crystal & space group & system & expt. & method & remark & result \\
\hline
tetragonal LaSc & #123 & +1% biaxial strain in the (001) plane & - & PET-OMat-S (machine-learned potential) & without LO-TO splitting & ω$_{max}$(Γ) 155 cm⁻¹ \\
orthorhombic HfZr$_2$SiO$_8$ & #47 & - & - & PBEsol & - & electron band mass 0.55 m0 \\
monoclinic TiNbMoSi$_6$ & #3 & +1.2% biaxial strain in the (001) plane & - & PBEsol & - & distance from Nb to its farthest first-shell neighbor 2.768 Å; lattice strain perpendicular to the (001) planes -0.484 % \\
cubic AlCu & #221 & - & - & CHGNet 0.3.0 (machine-learned potential) & doubtful: the cell is unstable against strain in DFT & compression modulus 120 GPa \\
rhombohedral ScGaO$_3$ & #161 & on the lattice of InGaO3 & - & r²SCANh & - & calculated energy band gap 5.02 eV \\
rhombohedral Al$_3$Ni$_2$ & #166 & -1% uniaxial strain along [0001] & - & EAM (force field) & - & strain energy E$_s$ 0.774 meV atom⁻¹; stress along the uniaxial loading direction (positive for tension) -1.856 GPa \\
trigonal CuIn$_2$ & #164 & at 4 GPa & - & r2SCAN & - & electronic density of states near the Fermi level (within about 0.2 eV) 0.302 states/eV per atom; avg. Fermi velocity v$_F$ 11.67 10⁵ m/s \\
wurtzite magnesium telluride & - & started as wurtzite & a = 4.53, c = 7.34 Å (wurtzite), density 3.85 g/cm³ (wurtzite) & PBE & - & a-axis length 4.607 Å; c-axis length 7.499 Å; D$_{calc}$ 3.660 g/cm3; average nearest-neighbour interatomic distance 2.817 Å; closest interatomic contact involving magnesium 2.817 Å \\
monoclinic ordered Sn$_{0.25}$Si$_{0.75}$S$_2$ & #5 & +1.8% shear strain between [010] and [001] & - & PBE & - & calculated smallest valence-to-conduction band gap at the same k-point 2.271 eV \\
orthorhombic Ca$_3$SiSe & #74 & -3% biaxial strain in the (001) plane, other dimensions held & - & r2SCAN & - & calculated smallest valence-to-conduction band gap at the same k-point 0.622 eV \\
InAl2GaPAs3 & Pm & - & - & MS2 & - & calculated smallest valence-to-conduction band gap at the same k-point 1.518 eV \\
trigonal AuNiPdIn & #156 & - & - & LAK & doubtful & electronic density of states near the Fermi level (within about 0.2 eV) 0.720 states/eV per atom; avg. Fermi velocity v$_F$ 3.677 10⁵ m/s \\
rhombohedral ordered Sc$_{0.75}$Al$_{0.25}$N & #166 & -1% uniaxial strain along [11-20] & - & PBE & - & c-axis length 30.54 Å; D$_{calc}$ 4.223 g/cm3; average nearest-neighbour interatomic distance 2.184 Å; min. Al–1NN distance 2.114 Å; distance from Al to its farthest first-shell neighbor 2.152 Å; mean strain normal to the load axis 0.220 % \\
orthorhombic Sc$_3$Mn$_2$Ge$_3$ & #63 & - & - & PBE & - & volume per atom 17.6 A^3/atom \\
tetragonal ordered Cd$_{0.5}$Hg$_{0.5}$Te & #115 & - & - & r²SCAN+SOC & doubtful: it includes the strain energy of another functional's geometry & formation energy -0.39 eV per atom \\
FeNiB2 & Amm2 & -1.2% biaxial strain in the (001) plane & - & PBE & - & electronic density of states near the Fermi level (within about 0.2 eV) 0.393 states/eV per atom; avg. Fermi velocity v$_F$ 3.444 10⁵ m/s; spin polarization near the Fermi level 7.89 %; maximum atom-resolved spin moment 1.171 μB; strain energy E$_s$ 3.504 meV atom⁻¹; average in-plane stress (tensile positive) -5.810 GPa \\